PBE0-D3(BJ)/SMD//B3LYP-D4 with no outer waters and a literature proton hydration energy predicts that the conversion of aqueous [Sc(HSO4)(H2O)6]²⁺ to [Sc(SO4)(H2O)5]⁺ and H⁺ accompanied by loss of one H2O (ligand, in any protonation state: sulfate) (remark: the same calculation in ωB97M-V/SMD missed its lab check; the method's mean absolute error on like measurements is 4.1 log units) has a pKa at 25 °C of -8.3.

HISS gives a regular Si-Si bond with added OH near the interface of Si4O5N2 on Si(001) (1.0 Å into the Si from interface 1) (remark: one site in one model; one charge is only metastable; a lower structure may be missing; its rebonding leaves an atom further out short of a bond; the defect moves or rebonds away from this site; the same calculation in HSE06 missed its lab check) a transition level above valence band of Si (+1/0) of 1.92 eV.

ωB97X-D3(BJ) predicts that the reactant complex of the gas-phase oxidative addition Ru(PhEt) + HBr → RuH(PhEt)Br (triplet; PhEt: ethylbenzene) has a Br-H distance (bond that the reaction breaks) of 1.43 Å, a Br-H Mayer bond order (bond that the reaction breaks) of 0.94, a Ru-Br distance (bond that the reaction forms) of 2.54 Å, a Ru-Br Mayer bond order (bond that the reaction forms) of 0.44, a Ru-H distance (bond that the reaction forms) of 3.30 Å and a Ru-H Mayer bond order (bond that the reaction forms) of 0.00.

r2SCAN+rVV10 gives interstitial molybdenum (Mo_i) in ordered AlSb0.5As0.5 (P-4m2, #115) (atomically ordered alloy) a Bader charge of the Mo atom (defect charge +2) of 0.24 e, a Bader charge of the Mo atom (defect charge +1) of -0.07 e and a Bader charge of the Mo atom (defect charge 0) of -0.41 e.

r2SCAN+rVV10 predicts that the band of the antisymmetric deformation of CH3 bonded to Ga (4 modes per cell) at the reacting site after the step O-SiMe3* + GaMe3 → O-GaMe2* + SiMe4 (earlier: SiMe3(NMe2) binds at O-H and loses NMe2 as HNMe2) on OH-terminated α-cristobalite SiO2(101) with 4.9 single Si-OH groups per nm² (simulation cell of 1.6 nm²) (remark: not checked against measurements; the product may have lower forms) has an infrared intensity (per cell, field normal to the surface) of 3.8 km/mol.

PBEsol on r2SCAN geometries predicts that an interstitial W solute atom in amorphous Si:H with c_H = 10 at.% (charge state +2, EF at midgap, averaged over the lowest-energy site of each cell) (remark: not checked against measurements; a learned potential made the glass; charge or spin leaves the guest in some cells; an electronic state is unsure) has a solution energy (against bulk W) of 0.66 eV and a solution energy (against a free W atom) of -8.48 eV.

HSE06-D3(BJ) on r2SCAN+rVV10 geometries gives a bilayer of α-In2Se3-type Al2Te3 (fourfold side down) on α-In2Se3-type Al2Te3 (fourfold side up) in AcBbA CbBaC stacking (stacking sequence read from the bottom up, capital letters denote anions) (remark: not checked against measurements; sensitive to the layer spacing, which this method didn't relax) an energy relative to AcBbA BaAcB stacking of -6.67 meV per unit cell.

HSE06 on r2SCAN geometries predicts that an O atom (bonded to 3 Ga; 3.18 Å from the defect) at interstitial H (charge -1; as H on metal; nearest metals Ga at 1.5 Å, In at 2.5 Å, Ga at 2.8 Å, Ga at 2.9 Å and Ga at 3.2 Å) in amorphous indium gallium oxide with an atomic In:Ga ratio of 1:5 (remark: such values missed their lab check; a learned potential made the glass; usually not the lowest form at this charge) has a quadrupole coupling C_Q of ¹⁷O of 5.50 MHz.

RPBE predicts that an adsorbed Au monomer on Co(0001) stretched biaxially by 3% (remark: not checked against measurements) has a hopping diffusion barrier in the easiest direction of 0.084 eV.

DFT-r2SCAN gives interstitial osmium (Os_i) in IrO2 (iridium(IV) oxide) (P42/mnm, #136) (remark: not checked against measurements; it pushes an atom of Ir off its site) a solution energy (against bulk Os) of 5.60 eV.

DFT-HSE06 predicts that a regular O atom near the interface of Al2O3 on cation-terminated In0.5Ga0.5As(001) (1.2 Å into the amorphous Al2O3 from interface 1, the upper cation-terminated (001) face of In0.5Ga0.5As against Al2O3, total charge +1, reaction: H in a bond of the channel → H on the interface's O) (remark: one path at one site in one model; the bonds that change differ from those named; not checked against measurements) has a forward barrier of 1.22 eV, a reverse barrier of 1.71 eV and a reaction energy (final less initial state) of -0.49 eV.

ωB97X-D3(BJ) predicts that the transition state of the gas-phase ligand exchange Ti(N(CH3)2)2Cl2 + SiH2Cl2 → Ti(N(CH3)2)Cl3 + SiH2ClN(CH3)2 (S = 0 pathway, step 2 of 2) has a Si-N distance (bond that the reaction forms) of 1.90 Å and a Si-N Mayer bond order (bond that the reaction forms) of 0.70.

rev-vdW-DF2//r2SCAN+rVV10 predicts that the reaction S-H* + Ti(NMe2)4 → S-Ti(NMe2)3* + HNMe2 (first ligand exchange) on Ge(100)-(2×1), with one SH and one H on each dimer, and every SH on the same side of the row (1.28 nm² cell) (remark: r2SCAN+rVV10 missed its lab check on barriers; no saddle was found; the barrier from the intact adsorbed state is unknown) has an overall barrier (largest rise from any state to a later one, desorption included) of 0.50 eV.

DFT-r2SCAN gives cobalt on the yttrium site (CoY) in cubic yttrium sesquioxide (Ia-3, #206) (yttrium site having 6 oxygen neighbours, mean distance 2.28 Å, excess of spin-up over spin-down worth 3 μB at charge -1 and 2 μB at charge -2, charge -1 relaxed to a metastable form) (remark: this method missed its lab check) a transition level above valence band (-1/-2) of 3.93 eV and a transition level below conduction band (-1/-2) of 0.74 eV.

DFT-HSE06 gives beryllium on the aluminum site (BeAl) in alpha-aluminum(III) oxide (R-3c, #167) (charge +1, spin 1, about C1 symmetry, nucleus: Al with 6 O at 1.83 to 1.99 Å, 1.87 Å from the atom with the most spin) a quadrupole coupling eQVzz/h of ²⁷Al of -2.23 MHz, a field-gradient asymmetry η of 0.63, a net spin on the atom (in its Voronoi cell) of -0.008 electrons, a net s spin on the atom (in its PAW sphere) of -0.003 electrons, a net p spin on the atom (in its PAW sphere) of -0.005 electrons and a net d spin on the atom (in its PAW sphere) of -0.001 electrons.

harmonic transition-state theory on rev-vdW-DF2 gives the dissociation of adsorbed Ni(CO)4 into adsorbed Ni(CO)3 and CO on Si-terminated NiSi2(111) with 5.2 preadsorbed I atoms per nm² (A = 1.15 nm²) (remark: this method missed its lab check on clean surfaces' barriers; only an estimate, as no saddle converged; may be too fast, as any rise to the separated fragments isn't counted) a log10 of the forward rate constant in s⁻¹ (200 °C) of 1.1, a log10 of the forward rate constant in s⁻¹ (300 °C) of 2.7, a log10 of the forward rate constant in s⁻¹ (400 °C) of 3.8 and a log10 of the reaction probability per collision from the gas (300 °C, if the layer doesn't block it) of -10.8.

PBEsol on rescaled r2SCAN geometries predicts that Cl bound to the Si vacancy in Ti5Si3 (pentatitanium trisilicide) (P63/mcm, #193) (remark: not checked against measurements) has a log10 of the vacancies per host atom needed to trap half of the Cl (100 °C) of -13.7, a log10 of the vacancies per host atom needed to trap half of the Cl (400 °C) of -8.3 and a log10 of the vacancies per host atom needed to trap half of the Cl (800 °C) of -5.7.

r2SCAN+rVV10 gives the reaction Si-CH3 + CH3OH → Si-OCH3 + CH4 of one molecule with one Si-CH3 bond in low-k organosilicate glass (SiCOH) with a 1:1 CH3:Si ratio (Si22C22O33H66 supercell) (single site chosen for a low-energy transition state: bond length 1.84 Å, Si under attack with 3 O and 1 C neighbors, departing C with 3 H and 1 Si neighbors and angles to the bond of 111°, 111° and 112°) (remark: not checked against measurements; the glass is a bond-switching model) an energy of the molecule beside the bond before it reacts (relative to the free gas and the empty glass) of -0.57 eV.

RPBE ΔSCF on r2SCAN+rVV10 geometries gives a surface Ta atom (bonded to 5 N, and to C of the adsorbate; 2.6 Å below the adsorbate-free surface's top heavy atom) beside reacted CF (split into C (on N and Ta) and F (on Ta)) on distorted cubic TaN(100) without adsorbates (adsorption density 0.65 nm⁻²) (remark: its lab check passed, but had no case like this; the thin slab distorts; the surface is metastable, as it has a lower form; the slab is probably too thin, so it may be 0.4 eV off; its calibration, in a metal, may not carry over; other products may be lower) a core-level Ta 4f7/2 binding energy (from the Fermi level, calibrated to one measured line) of 23.30 eV.

HSE06+D3(BJ) gives an O dangling bond (backed by one Al) with added H near the interface of amorphous Al2O3 on monolayer MoS2 (0.3 Å into the amorphous Al2O3 from interface 2) (remark: one site in one model; includes a wider rearrangement of the stack; a lower structure may be missing; a form with H as a separate proton is probably lower; not checked against measurements) a binding energy (positive if bound) relative to a free H atom (Fermi level at the VBM of monolayer MoS2) of 3.19 eV.

PW6B95-D3(BJ)//ωB97X-D3(BJ) predicts that the gas-phase oxidative addition Rh(Me-amd)(CO)2 + SiH2Cl2 → RhH(Me-amd)(SiHCl2)(CO)2 (Me-amd: N,N'-dimethylacetamidinate) (remark: the same calculation in ωB97M-V missed its lab check on transition metals' reaction enthalpies) has a reaction enthalpy at 298 K of -28.7 kJ/mol.

RPBE ΔSCF on r2SCAN+rVV10 geometries gives a C atom (in C4H10AlO; bonded to 3 H and Al) of the adsorbed product of the step AlMe2(OiPr) → AlMe(OiPr)* + Me* on clean (110) surface of tungsten (adsorption density 0.88 nm⁻²) (remark: its lab check passed, but had no case like this; the product may have lower forms; a charge-transfer final state, so the main line may lie higher) a core-level C 1s binding energy (from the Fermi level, calibrated to one measured line) of 283.65 eV.

HSE06 ΔSCF on r2SCAN geometries predicts that germanium on the zinc site (GeZn) in sphalerite (zinc monosulfide) (charge +2, atom: Zn with 4 S at 2.30 to 2.46 Å, 3.9 Å from the defect) (remark: such values missed their lab check, which had only other elements) has a core-level Zn 2p binding-energy shift (relative to the perfect crystal) of 0.90 eV.

PBEsol on r2SCAN geometries predicts that beryllium diffusion via vacancies in TiSi2 (titanium disilicide) (Fddd, #70) (Si-substitutional, in a pair with V_Si, axes chosen so that c > b > a, rich limits at Δμi = 0 or zero vacancy formation energy, whichever is reached first, without other compounds) (remark: the same calculation in r2SCAN missed its lab check; diffusion in real samples may be far faster) has an activation energy of diffusion with equilibrium vacancies (Ti-rich) of 2.58 eV and an activation energy of diffusion with equilibrium vacancies (Si-rich) of 3.59 eV.

HSE06+rVV10 on r2SCAN+rVV10 geometries gives single Ga atom on freestanding h-BN monolayer with a 21.8° tilt grain boundary of pentagon-heptagon (5-7) pairs containing N-N bonds (remark: the same calculation in r2SCAN+rVV10 missed its lab check) a binding energy (at its deepest site, against the free atom, positive if bound) of 0.62 eV, an energy relative to the free atom (at the transition state for passing through) of 2.13 eV, an energy relative to an adatom on the pristine sheet (at its deepest site) of -0.31 eV and an energy relative to an adatom on the pristine sheet (at the transition state for passing through) of 2.43 eV.

optB88-vdW//rev-vdW-DF2 gives the reaction Al(C2H5)2(dmap)* → Al(C2H5)(dmap)* + C2H5* on Al-terminated Ni2Al3(10-11) (dmap: 1-dimethylamino-2-propoxide) (remark: the same calculation in rev-vdW-DF2 missed its lab check; no saddle was found on the path) an energy of the proposed path's top above the adsorbed reactant of 0.42 eV and an energy of the proposed path's top relative to the gas-phase reactant of -1.64 eV.

LAK on r2SCAN geometries gives F-substituted rutile GeO2 (P42/mnm) ([F] = 7.5×10²⁰ cm⁻³, 1.04% of O sites) (without spin-orbit coupling, periodic arrangement of neutral dopant atoms, undoped bulk r2SCAN cell dimensions) (remark: not checked against measurements) a band velocity relative to the undoped band's (corrected for the array's band folding, at the Fermi surface) of 0.99, a spectral weight kept by the unfolded band (at the Fermi surface) of 98 %, a share of the band on F (at the Fermi surface) of 0.4 % and a share of the band on the replaced atom before doping (at the Fermi surface) of 0.4 %.

DFT (LDA) predicts that HfO2:(Sr,Ta) in the polar Pca2₁ phase, on 3.12% and 6.25% of cation sites respectively (unstressed, disorder represented by a single Hf29Ta2SrO64 quasirandom cell) has a mean static permittivity (at fixed strain) of 21.8, a static permittivity along the long axis a (at fixed strain) of 19.7, a static permittivity along b (at fixed strain) of 24.4 and a static permittivity along the polar axis c (at fixed strain) of 21.4.

harmonic transition-state theory on r2SCAN+rVV10//rev-vdW-DF2 gives the decomposition of CoCl2* to CoCl* + Cl* over Co/Si-terminated CoSi(100) in the presence of coadsorbed CH3 (6.8 nm⁻²) (A = 1.17 nm²) (remark: the same calculation in rev-vdW-DF2 missed its lab check on clean surfaces' barriers; the layer rearranges into a higher form than its reference, and a lower one may exist; the barrier may be too high, as the path starts above the reactants' lowest state; the energy of spin polarization is rev-vdW-DF2's; the slab's lower magnetic state isn't used) a log10 of the forward rate constant in s⁻¹ (200 °C) of 3.9, a log10 of the forward rate constant in s⁻¹ (300 °C) of 5.6 and a log10 of the forward rate constant in s⁻¹ (400 °C) of 6.7.

DFT-r2SCAN gives Sn on In's site with added F near the interface of amorphous HfO2 on amorphous In2O3 (3.0 Å into the amorphous In2O3 from interface 1) (remark: one site in one model; a metastable level in HSE06; the glass itself may hold the carrier; the same calculation in HSE06 missed its lab check) a transition level above valence band of amorphous In2O3 (+1/0) of 0.14 eV.

HSE06-D3(BJ)//r2SCAN+rVV10 gives the etch step *AlCl + Cl2(g) → *AlCl-Cl + Cl (on 1 Al), where Cl is shared with Al (Cl2 splitting its Cl-Cl bond; once the site has reacted with 1 Cl2) on (10-10) face of AlN with no preadsorbed species (in-plane cell area of 0.93 nm²) (remark: its electronic state is in doubt; the saddle covers only a later part of the step) a computed gap of the thin slab with its surface states (at the transition state) of 1.26 eV.

DFT-r2SCAN gives an O atom (bonded to 4 In; 3.48 Å from the defect) at an O vacancy (charge 0; the missing O was bonded to 3 In and 1 Zn; nearest metals In at 1.6 Å, Zn at 1.8 Å, In at 2.0 Å, In at 2.9 Å and In at 3.7 Å) in amorphous indium zinc oxide with an atomic In:Zn ratio of 2:1 (remark: not checked against measurements; a learned potential made the glass; includes a lasting rearrangement of the glass; with the core hole its sign may differ) an initial-state O 1s binding-energy shift (relative to its element's mean in the defect-free film) of 0.24 eV and an initial-state O 1s binding-energy shift (relative to the same atom without the defect) of 0.12 eV.